{"formula": "Rh1 Sb1 Te1", "sg": "Pmn2_1, orthorhombic", "xc": "DFT (PBEsol)", "density of states within about 0.2 eV of the Fermi level [states/eV per atom]": 0.187}
{"formula": "LiCuBi2O2S2", "sg": "P-4m2", "xc": "HSE06+D3(BJ)", "onset of strong absorption (10 per μm) [eV]": 3.019, "reflectance at 589 nm [%]": 27.43, "refractive index at 589 nm": 3.192, "extinction coefficient at 589 nm": 0.143, "refractive index at 193 nm": 2.607, "extinction coefficient at 193 nm": 1.880}